Computed values

Calculations on MoCl5 adsorbed on a full inhibitor layer of dichlorodimethylsilane (bound by SiMe2Cl2 + H* → SiC2H6Cl* + HCl; 2.8 per nm²) on amorphous SiO2 with 4.1 OH/nm² (1.45 nm² cell) with optB88-vdW//r2SCAN+rVV10 (remark: not checked against measurements; one patch of a glass that a learned potential made; the slab has a lower form) yield a non-dissociative adsorption energy (negative if bound) of -0.69 eV.
With DFT-HSE06, we obtain for F on O's site in amorphous InGaZnO4 of low density (5.53 g/cm³) (at an O site originally bonded to Zn at 2.07 Å, In at 2.09 Å, In at 2.15 Å, Zn at 2.17 Å) (remark: a learned potential made the glass; not checked against measurements; one site in one model) a ΔE_rxn of O vacancy filling (½F2 reference, charge 0 → +1, EF = EC, negative when favored) of -4.11 eV and a ΔE_rxn of O vacancy filling (½F2 reference, charge +2 → +1, EF = EC, negative when favored) of -4.40 eV.
With RPBE//rev-vdW-DF2, we obtain for Ta(CH3O) on Si-terminated TaSi2(10-12) (remark: the same calculation in rev-vdW-DF2 missed its lab check) an E_f (vs. Ta(s), CH4(g), H2O(g), H2(g)) of -0.10 eV.
Calculations on surface decomposition of AlH2Cl* to AlH2* + Cl* on the Al termination of Al3Ta(110) with harmonic transition-state theory on r2SCAN+rVV10//rev-vdW-DF2 (remark: the same calculation in rev-vdW-DF2 missed its lab check on barriers) yield a log10 of the forward rate constant in s⁻¹ at 200 °C of 6.3, a log10 of the forward rate constant in s⁻¹ at 300 °C of 7.4, a log10 of the forward rate constant in s⁻¹ at 400 °C of 8.3, a base-10 logarithm of the per-site reverse rate constant in s⁻¹ at 300 °C and unit coverages of 12.5 and a log10 of the reactive sticking probability at 300 °C of 0.0.
With PBE0-D3(BJ) on r2SCAN+rVV10 geometries, we obtain for the reaction Al-O + NH3 → Al-NH2 + H-O of one molecule with one Al-O bond in glassy Al2O3 (at one 1.88 Å bond picked for a low transition state, with the attacked Al bonded to 5 O, and the leaving O to 3 Al at angles of 94° and 131° to the bond) (remark: not checked against measurements; a learned potential made the glass; other bonds change too; the search is unsure in glasses with a metal) an energy of the pre-reaction complex relative to the gas-phase molecule and the bare glass of -0.92 eV.
With LAK on r2SCAN geometries, we obtain for an O atom (bonded to 2 In, 1 Ga and 1 Zn; 3.56 Å from the defect) at interstitial H (charge +1; as a hydroxyl; nearest metals Zn at 2.3 Å, In at 2.6 Å, Ga at 2.7 Å, In at 2.7 Å and In at 2.9 Å) in amorphous In-Ga-Zn oxide (In:Ga:Zn = 4:1:1) (remark: such values missed their lab check; a learned potential made the glass; includes a lasting rearrangement of the glass) a NQCC C_Q for ¹⁷O of 3.25 MHz.
Calculations on the isolated neutral Se–Re diatomic system (lowest electronic state found, positive if the Re end is positive) with scalar-relativistic r2SCAN yield a μ(R = 0.8 Å) of -2.80 D, a μ(R = 0.9 Å) of -2.18 D, a μ(R = 1 Å) of -1.47 D, a μ(R = 1.1 Å) of -2.57 D, a μ(R = 1.2 Å) of -1.81 D and a μ(R = 1.3 Å) of -0.97 D.
With r2SCAN+rVV10, we obtain for 1-dimethylamino-2-methyl-2-propanol adsorbed on bare Cu(111) (coverage 1.14 per nm², intact) a shortest N-Cu bond length between adsorbate and surface of 2.34 angstrom, a shortest O-Cu bond length between adsorbate and surface of 2.17 angstrom, a maximum adsorption-induced C–N bond length change of 0.016 angstrom and a maximum adsorption-induced C–O bond length change of 0.016 angstrom.
Calculations on tetragonal (P42/nmc) HfO2 with Gd on 12.5% of the cation sites and compensating vacancies on 3.12% of the O sites (clamped to the polar phase's (001) plane at 0% biaxial strain, in its own lowest orientation, one quasi-random Hf28Gd4O62 cell) with r2SCAN+rVV10 (remark: this method missed its lab check; the tetragonal cell is distorted, and is tetragonal only on average) yield an εr^S (static, mean) of 27.7, a static relative permittivity perpendicular to the film plane, strain held fixed, 4-fold axis lying in the plane of 31.6, a smallest principal static relative permittivity, strain-clamped of 20.0, an intermediate principal low-frequency dielectric constant at constant strain, ionic plus electronic of 29.7 and a largest principal static dielectric constant at fixed strain of 33.4.
Calculations on dissociative electron ionisation of an isolated SnF3Cl molecule into SnF2Cl⁺, atomic fluorine and 2 outgoing electrons with B2GP-PLYP-D3(BJ)//ωB97X-D3(BJ) (remark: not checked against measurements) yield a thermochemical reaction threshold ΔE(0 K) of 14.07 eV.
Calculations on tetrakis(tert-butoxo)hafnium adsorbed on a full inhibitor layer of butanal (bound by butanal → C4H8O*; 0.9 per nm²) on non-crystalline Si3N4 with 4.3 surface NH2 and 4.3 surface NH per square nanometer (1.16 nm² cell) with transition-state theory on rev-vdW-DF2//r2SCAN+rVV10 (remark: not checked against measurements; crowded by its periodic images; one patch of a glass that a learned potential made; the slab has a lower form; with estimated vibrations) yield a molecular desorption activation energy from the local Arrhenius slope at 250 °C of 1.12 eV, a lg(k_des/s⁻¹), molecular desorption, T = 150 °C of 7.5, a lg(k_des/s⁻¹), molecular desorption, T = 250 °C of 10.1 and a lg(k_des/s⁻¹), molecular desorption, T = 350 °C of 11.8.
With rev-vdW-DF2, we obtain for AlF* + H* → Al* + HF* on the Al-terminated RuAl(100) surface (remark: a lower path, on which other bonds change too, may exist) an Al-F bond length in the transition state (breaking bond) of 2.08 angstrom, a forming F-H bond distance at the TS of 1.10 angstrom, a modulus of the imaginary harmonic frequency of the transition structure on a rigid slab of 638 cm⁻¹, a transition-state net Bader charge of the adsorbate of -0.35 e and a zero-point energy correction to the forward activation energy of -0.05 eV.
With rev-vdW-DF2, we obtain for Hf(OMe)4 adsorbed on bare Mo(110) (coverage 0.89 per nm², intact) a shortest Hf-Mo bond length between adsorbate and surface of 2.78 angstrom.
With ωB97M-V//r2SCAN+rVV10, we obtain for BCl3 adsorbed on amorphous HfO2 with 6.7 OH per nm² (1.19 nm² cell) (remark: not checked against measurements; includes a surface proton's move; one patch of a glass that a learned potential made) a non-dissociative adsorption energy (negative if bound) of -2.25 eV.
Calculations on the band of the bend of CH bonded to C and Si (the 3rd highest in wavenumber of 3 such; one mode per cell) at the reacting site after the step C2H2(g) → C2H2* (at the two atoms of one dimer (bare Si and bare Si)) on Si (001) (2×1 phase, H-capped elsewhere) (2.4 nm² cell) with r2SCAN+rVV10 (remark: the product may have lower forms) yield a harmonic frequency of 704 cm⁻¹ and a ν̃_harm with H replaced by ²H of 554 cm⁻¹.
Calculations on a substitutional Sc impurity at the B site (Sc_B) in hexagonal boron nitride (in the growth that favours it most, with chemical potentials relative to the elements of -2.06 eV for Sc and -0.35 eV for B) with r2SCAN+rVV10 with HSE06 band edges (remark: not converged with the cell's size; not checked against measurements) yield a formation energy at the VBM for charge state 0 of 4.16 eV, a formation energy at the VBM for charge state -1 of 9.13 eV, a formation energy at the VBM for charge state -2 of 15.00 eV and an E_form (EF at midgap) of 4.16 eV.
Calculations on an isolated pair of neutral Li and Tl atoms (lowest electronic state found, positive if the Tl end is positive) with scalar-relativistic r2SCAN yield a μ(R = 1.5 Å) of -2.15 D, a μ(R = 1.6 Å) of -2.22 D, a μ(R = 1.8 Å) of -2.48 D, a μ(R = 2 Å) of -2.49 D, a μ(R = 2.2 Å) of -3.01 D and a μ(R = 2.4 Å) of -3.33 D.
With rev-vdW-DF2, we obtain for the band of the umbrella of CH3 bonded to O (one mode per cell) at the reacting site before the step OMe* + H* → MeOH (earlier: MeOH dissociates at a bond to H) on clean Ru(0001) (1.0 nm² cell) (remark: not checked against measurements) a per-cell infrared absorption intensity for light polarized normal to the surface of 0.5 km/mol.
With DFT-r2SCAN, we obtain for an O atom (bonded to 3 Ga; 2.98 Å from the defect) at interstitial H (charge -1; as H on metal; nearest metals Zn at 1.6 Å, Zn at 1.7 Å, Zn at 2.9 Å, Ga at 3.0 Å and Zn at 3.2 Å) in amorphous Ga-Zn oxide (Ga:Zn = 1:2) (remark: such values missed their lab check; a learned potential made the glass; usually not the lowest form at this charge) a NQCC C_Q for ¹⁷O of 6.07 MHz and a quadrupole asymmetry parameter η of 0.20.
Calculations on interstitial Ti (Ti_i) in titanium disilicide (Cmcm, No. 63) (having pushed one Si off its site) with r2SCAN + defect scattering theory (remark: not checked against measurements; less reliable, as a host atom has left its site; another form may be the real one) yield an orientationally averaged specific residual resistivity (dilute limit) of 62.1 μΩ cm per at.%, an a-axis residual resistivity per atomic percent in the dilute limit of 40.1 μΩ cm per at.%, a residual resistivity increase per at.% of defects along [010], dilute limit of 109 μΩ cm per at.% and a residual resistivity increase per at.% of defects along [001], dilute limit of 36.9 μΩ cm per at.%.
Calculations on the gas-phase reaction [InH2Cl]2 → 2 InH2Cl with ωB97M(2)//PBE0-D3(BJ) (remark: not checked against measurements) yield a ΔH_diss at 298 K of 133.5 kJ mol⁻¹.
With r2SCAN+rVV10//rev-vdW-DF2, we obtain for CH2CHCC* on Si-terminated PtSi(011) (setting with b < a < c) (remark: the same calculation in rev-vdW-DF2 missed its lab check; the surface itself rearranges) a formation energy w.r.t. CH4(g) + H2(g) of 5.70 eV.
With LAK on r2SCAN geometries, we obtain for an O atom (bonded to 2 In and 2 Zn at 1.90 to 2.29 Å) in amorphous In-Zn-O with In:Zn = 1:1 (defect-free, quenched sample 2) (remark: such values missed their lab check; a learned potential made the glass) a NQCC C_Q for ¹⁷O of 2.60 MHz.
Calculations on the isolated neutral Br–Sr diatomic system (lowest electronic state found, relative to the separate atoms) with scalar-relativistic MP2 (remark: not checked against measurements) yield a pair potential V(r) at r = 0.8 Å of 412.3 eV, a pair potential V(r) at r = 0.9 Å of 270.4 eV, a pair potential V(r) at r = 1 Å of 182.0 eV, a pair potential V(r) at r = 1.1 Å of 123.7 eV, a pair potential V(r) at r = 1.2 Å of 85.10 eV and a pair potential V(r) at r = 1.3 Å of 59.41 eV.
Calculations on the gas-phase reaction Cr(CO)5(NCMe) → Cr(CO)4(NCMe) + CO (NCMe: acetonitrile) with ωB97M-V//PBE0-D3(BJ) (remark: this method missed its lab check) yield a DH_298 (bond dissociation enthalpy) of 142.9 kJ mol⁻¹, a reaction Gibbs free energy at 298 K and 1 bar of 91 kJ mol⁻¹, a reaction Gibbs free energy at 500 K and 1 bar of 55 kJ mol⁻¹ and a reaction Gibbs free energy at 700 K and 1 bar of 19 kJ mol⁻¹.
Calculations on the reaction Ti* + 4 F* → Ti vacancy + TiF4(g) at a top Ti atom (originally bonded to 4 O and 2 F) on fluorinated anatase TiO2(101) carrying 10.3 F/nm² (1.16 nm² cell) with RPBE//r2SCAN+rVV10 (remark: not checked against measurements) yield an energy change on desorption of the etch product of 1.17 eV.
With DFT-HSE06, we obtain for O-vacancy defect near the interface of an amorphous SiO2 film on amorphous InGaZnO4 (1.6 Å into the amorphous SiO2 from interface 1, at a site bonded to 2 Si + 1 Zn) (remark: one site in one model; one charge is only metastable; a nearby site is lower; a lower state of another sort isn't counted; this method missed its lab check) an ε(+2/+1) − E_VBM, a-InGaZnO4 of 5.02 eV, a thermodynamic transition level (+2/+1), energy below the conduction band minimum of amorphous InGaZnO4 of -2.39 eV, an ε(+2/+1) − E_VBM, a-SiO2 of 5.50 eV and a thermodynamic transition level (+2/+1), energy below the conduction band minimum of amorphous SiO2 of 1.97 eV.
With PBEsol + defect scattering theory, we obtain for Nb on Sc's site in Al3Sc (Pm-3m) (remark: not checked against measurements) a dilute-limit defect resistivity per at.% of 6.40 μΩ cm per at.%.
Calculations on Ni(iPr-dad)2 adsorbed on Ni-terminated δ-Ni2Si(100) (axes b < a < c) (iPr-dad: 1,4-diisopropyl-1,4-diazabutadiene) with r2SCAN+rVV10//rev-vdW-DF2 (remark: the same calculation in rev-vdW-DF2 missed its lab check on binding energies; may include the slab's own magnetism) yield a harmonic Gibbs free energy of adsorption at 10 Pa and 200 °C of -1.35 eV, a harmonic Gibbs free energy of adsorption at 10 Pa and 300 °C of -1.02 eV and a harmonic Gibbs free energy of adsorption at 10 Pa and 400 °C of -0.70 eV.
Calculations on the reaction P=O + H2O → P(OH)-OH of one molecule with one P=O bond in PSG with a 1:8 P:Si atomic ratio (modeled as Si32P4O74) (at one 1.46 Å bond picked as typical, with the attacked P bonded to 4 O, and the double bond's O to 1 P) with r2SCAN on r2SCAN+rVV10 geometries (remark: the same calculation in r2SCAN+rVV10 missed its lab check on reaction energies; the glass is a bond-switching model) yield an energy of the product minus that of the free molecule plus the empty glass of 0.51 eV.
With DFT-HSE06, we obtain for V_O near the Si4O5N2/Si(001) interface (1.5 Å into the amorphous Si4O5N2 from interface 1, at a site bonded to 2 Si, Fermi level at the VBM of Si, against O2 molecules) (remark: one site in one model; not checked against measurements) an E_f (q = 0) of 5.21 eV.
With B3LYP-D4/C-PCM with no outer waters, we obtain for [Zn(H2O)6]²⁺ in aqueous solution (octahedral, singlet) a max. harmonic vib. freq. of 3827 cm⁻¹.